## hexagonal In2Ni4CaLa in P-6m2
r2SCAN meta-GGA results
electronic DOS in a window of about ±0.2 eV centered on the Fermi energy: 0.639 states/eV per atom

## cubic In3MgO in Pm-3m
TM results
electronic DOS in a window of about ±0.2 eV centered on the Fermi energy: 0.470 states/eV per atom

## rhombohedral Zr2BiNaO6 in R3
HSE03+SOC results
incompressibility: 98 GPa

## trigonal Ta2Hf2CN3 in P3m1
DFT (PBEsol) results
formation enthalpy: -1.3 eV atom⁻¹

## rhombohedral Sn3Mg2 in R-3m, on the lattice of Mg2In3
PET-OMat-S (machine-learned potential) results
lowest zone-center optical phonon frequency (negative if imaginary): 16.19 1/cm

## monoclinic HgSr2O2Cl2 in C2/m
AM05 results
calculated band-gap energy: 3.4 eV

## orthorhombic CoZnTi4N2 in Amm2, +2.4% biaxial strain in the (010) plane, other dimensions held
DFT (PBEsol) results
electronic DOS in a window of about ±0.2 eV centered on the Fermi energy: 0.638 states/eV per atom
strain energy: 18.73 meV/atom
mean in-plane stress (negative in compression): 10.00 GPa

## monoclinic sodium hydrosulfide (NaHS) in P2_1/m
r²SCAN+D3(BJ) results
calculated band-gap energy: 4.1 eV

## BaPd2Sn2 in C2/m, +2.4% uniaxial strain along [100]
r2SCAN meta-GGA results
lattice parameter a: 11.88 Å
unit-cell edge length b: 4.714 Å
cell parameter along the c axis: 4.913 Å
theoretical density: 7.621 g/cm³
average nearest-neighbor distance ⟨d_NN⟩: 2.822 Å
d_min(Pd–first shell): 2.673 Å

## tetragonal InScY2N4 in P4/mmm
DFT (PBEsol) results
calculated band-gap energy: 0.0 eV

## tetragonal VCu2NaSe4 in P-42m
r2SCAN meta-GGA results
atomic volume: 28 Å³/atom

## monoclinic In2SrI4 in C2/m
TM results
atomic volume: 41 Å³/atom

## cubic SnPd2Cu in Fm-3m, on the lattice of HfPd2Sn
PBEsol+D3(BJ)-ATM results
lowest zone-center optical phonon frequency (negative if imaginary): 79.52 1/cm

## tetragonal NbZrSe4 in I-4m2, -1.5% uniaxial strain along [001], other dimensions held
DFT (PBEsol) results
electronic DOS in a window of about ±0.2 eV centered on the Fermi energy: 0.378 states/eV per atom
direction-averaged ω_p: 3.142 eV
ab-plane unscreened plasma frequency: 3.407 eV
mean ρ_0 × λ over crystal directions: 24.49 10⁻¹⁶ Ω m²
ρ_0λ within the basal plane: 20.98 10⁻¹⁶ Ω m²
(ρλ)_c: 36.78 10⁻¹⁶ Ω m²

## trigonal Zn6HgCdS8 in P3m1
DFT (PBEsol) results
formation enthalpy: -0.7 eV atom⁻¹

## Nb6RhGa in Pm-3
PET-OMat-S (machine-learned potential) results
Hill-averaged shear modulus G_H: 65.13 GPa
Young's modulus E in the Hill approximation: 173.0 GPa
elastic stiffness c11: 296.6 GPa
elastic stiffness c12: 103.7 GPa
elastic stiffness c44: 49.84 GPa
Poisson's ratio from the Hill-averaged bulk and shear moduli: 0.328

## tetragonal Cu2SrSiS4 in I-42m, +3.6% biaxial strain in the (001) plane, other dimensions held
r²SCAN+D3(BJ)-ATM results
remark: without LO-TO splitting
highest optical phonon frequency at Γ: 492 1/cm

## trigonal PbInScBr6 in P312
DFT (PBEsol) results
atomic volume: 35 Å³/atom

## trigonal SnTiS2Te2 in P3m1
HSE12s results
electronic DOS in a window of about ±0.2 eV centered on the Fermi energy: 0.183 states/eV per atom

## tetragonal SrCaSb in I4/mmm
PET-OMAD-S (machine-learned potential) results
formation enthalpy: -0.8 eV atom⁻¹

## Pt2AuLi3 in P4/mmm, at 3 GPa
r2SCAN meta-GGA results
lattice parameter a: 2.736 Å
theoretical density: 12.48 g/cm³
average nearest-neighbor distance ⟨d_NN⟩: 2.611 Å
mean distance d_avg of the 12 nearest atoms from the Li site: 2.675 Å

## tetragonal OsSc2Zn3 in P4/mmm
SevenNet-0 (machine-learned potential) results
elastic stiffness c44: 30.86 GPa
Poisson's ratio from the Hill-averaged bulk and shear moduli: 0.378
longitudinal sound velocity v_l (polycrystalline): 4.126 km s⁻¹
polycrystalline transverse sound velocity: 1.830 km s⁻¹
Debye temperature (elastic): 240.3 K

## tetragonal In2Co2LaB in P4/mmm
DFT-LDA results
remark: doubtful: it includes the strain energy of another functional's geometry
formation enthalpy: -0.3 eV atom⁻¹

## tetragonal AuNbTiTa in P4mm, on the lattice of HfTiNbAu
r2SCAN meta-GGA results
electronic DOS in a window of about ±0.2 eV centered on the Fermi energy: 0.910 states/eV per atom
mean carrier speed at the Fermi energy: 3.547 10⁵ m/s